DFT results

DFT-LDA gives monoclinic HfTiSe$_{3}$S in No. 5 (remark: doubtful: it includes the strain energy of another functional's geometry) a heat of formation of -1.38 eV/atom.